CuAg2SbSe4(100) [I-42m, tetragonal], 14.3-Å-thick slab | HSE06 | density of states N(E) averaged over approximately EF ± 0.2 eV 0.323 states/eV per atom
Heusler InCu2Zr(110), 4.5-Å-thick slab | HSE06 | density of states N(E) averaged over approximately EF ± 0.2 eV 0.557 states/eV per atom